{"compound": "MgO", "space_group": "Fm-3m", "system": "B on Mg's site next to interstitial H, charge +1, spin 1/2, about Cs symmetry, nucleus: Mg with 6 O at 2.07 to 2.12 Å, 4.69 Å from the atom with the most spin", "method": "HSE06 hybrid DFT", "remark": "this charge is never the stable one; the isotropic part lacks core polarization", "²⁵Mg Fermi contact term a_iso [MHz]": -6.39, "b(²⁵Mg) = (A∥ − a)/2 [MHz]": -0.61}